DFT results

## half-Heusler NiSbSc (#216)
r²SCAN+rVV10 results
shear modulus μ: 76 GPa
modulus of elasticity in tension: 188 GPa

## ordered MgSe0.5S0.5 (#166)
DFT-r2SCAN results
shear modulus μ: 51 GPa
modulus of elasticity in tension: 124 GPa

## CuIn4La (#63)
DFT-r2SCAN results
shear modulus μ: 28 GPa
modulus of elasticity in tension: 73 GPa

## Ge6ScV6 (#191)
DFT-r2SCAN results
shear modulus μ: 108 GPa
modulus of elasticity in tension: 262 GPa

## CuSb3Zr2 (#115)
DFT-PBEsol results
shear modulus μ: 50 GPa
modulus of elasticity in tension: 129 GPa

## Al3Cu6Zn (#11)
DFT-r2SCAN results
shear modulus μ: 60 GPa
modulus of elasticity in tension: 157 GPa

## Fe4Zn5 (#139)
DFT-r2SCAN results
shear modulus μ: 50 GPa
modulus of elasticity in tension: 132 GPa

## B2NiW (#62)
DFT-r2SCAN results
shear modulus μ: 169 GPa
modulus of elasticity in tension: 432 GPa

## O9Ra3Y4 (#148)
r²SCAN+rVV10 results
shear modulus μ: 53 GPa
modulus of elasticity in tension: 138 GPa

## BRh3Sn (#127)
DFT-r2SCAN results
shear modulus μ: 74 GPa
modulus of elasticity in tension: 198 GPa

## In2S8Zn5 (#5)
DFT-r2SCAN results
shear modulus μ: 28 GPa
modulus of elasticity in tension: 72 GPa

## VMoO3 (R3c)
DFT-r2SCAN results
shear modulus μ: 82 GPa
modulus of elasticity in tension: 217 GPa